We ran PET-MAD, on structures that it relaxed and DFT didn't on the (110) face of MnCo3Al2 (P4/mmm) (remark: on (110), next to Al, Co and Mn) and found that its dissociative adsorption energy of N2 with fragments on neighboring sites, relaxed and evaluated with a machine-learned potential is -2.48 eV. When the (210) face of CrNiP (Pnma) is calculated with PET-MAD, on structures that it relaxed and DFT didn't (remark: on (210), next to Cr, Ni and P), the dissociative adsorption energy of N2 with fragments on neighboring sites, relaxed and evaluated with a machine-learned potential is -0.33 eV.